Simulation summary

Calculations on a neutral missing Sb atom (site 2 of 3) in InSb3S2Te4 (P1) (supercell size: 30 atoms, reference: pure elements) with optB86b-vdW (remark: doubtful: it includes the strain energy of another functional's geometry) yield a formation energy E_f of 1.77 eV. Calculations on a neutral Sb-on-Se antisite defect in Sb6S2Se2Te5 (P-1) (supercell size: 30 atoms, reference: pure elements) with HSE06+D3(BJ) (remark: doubtful: it includes the strain energy of another functional's geometry) yield a formation energy E_f of 1.00 eV.